Within r2SCAN+rVV10, Fe substituting for Ta in TaMoS2Se2 (P-6m2) (1 in 4) is found to have a density of states within about 0.4 eV of the Fermi level of 0.243 states/eV per atom.
Within rev-vdW-DF2, the neutral O interstitial in PtSeS (P3m1, No. 156) (periodic cell with 36 atoms) is found to have a density of states within about 0.4 eV of the Fermi level of 0.202 states/eV per atom.
Within PBEsol, a neutral Ti vacancy (next to 4 C and 2 N) in Ti2CN (P4/mmm) (32-atom cell) is found to have a density of states within about 0.4 eV of the Fermi level of 0.285 states/eV per atom.
Within rSCAN, O substituting for N in Ga2NP (R3m) (1 in 7) is found to have a density of states within about 0.4 eV of the Fermi level of 0.096 states/eV per atom.